Simulation summary

[MGGAC] Cu3Al (Pmmn), Ge substituting for Cu (site 1 of 2), 1 in 24: mean density of states in a window of roughly ±0.4 eV centred on E_F = 0.276 states/eV per atom
[r2SCAN+SOC] Pt₉CuZn₂ (P4/mmm): mean density of states in a window of roughly ±0.4 eV centred on E_F = 0.741 states/eV per atom
[GGA-PBEsol] Hf₅ZrC₃N₃ (Amm2): mean density of states in a window of roughly ±0.4 eV centred on E_F = 0.222 states/eV per atom
[LDA] FePt₂Ni (C2/m): mean density of states in a window of roughly ±0.4 eV centred on E_F = 1.036 states/eV per atom, degree of spin polarisation around E_F = -51.45 %, largest local spin magnetic moment μ_spin = 3.161 μ_B
[SCAN+rVV10] Sn₃Si₄C₃ (P1), neutral carbon vacancy (V_{C}) (site 3 of 3), 30 atoms/cell: mean density of states in a window of roughly ±0.4 eV centred on E_F = 0.191 states/eV per atom
[LDA] Sr₃PdSn₃Bi₂ (P31m), neutral strontium vacancy (V_{Sr}), 27 atoms/cell: mean density of states in a window of roughly ±0.4 eV centred on E_F = 0.454 states/eV per atom
[rev-vdW-DF2] TaMo₄Se₁₀ (P1): mean density of states in a window of roughly ±0.4 eV centred on E_F = 0.358 states/eV per atom
[BLYP] Pd₆InSb (P6̄m2), neutral nitrogen interstitial (Nᵢ), 24 atoms/cell: mean density of states in a window of roughly ±0.4 eV centred on E_F = 0.428 states/eV per atom